[DFT-r2SCAN] TlCuTeS3 (Cmcm, orthorhombic): heat of formation = -0.2 eV per atom
[DFT-r2SCAN] K2Ru(OH)6 (P-1, triclinic): heat of formation = -1.3 eV per atom